Calculated properties

r2SCAN+rVV10 predicts that a shorted capacitor of wurtzite Al0.67Sc0.33N (0001) on Ti-ended TiN(111) and under W(110) (8 cation planes thick, ordered alloy with zigzag chains of the rarer cation, rock-salt TiN and bcc W strained to fit the film, abrupt single-domain model, polarized toward the top interface, at the interface that the polarization points toward) (remark: not checked against measurements; the bottom electrode is strained by up to 5.6%) has an interfacial Sc–W contact density (Sc in the film, W in the electrode) of 18.1 per nm², a shortest Sc(film)–W(electrode) distance of 2.79 angstrom and a mean contact distance d(Sc_film–W_electrode) of 3.51 angstrom.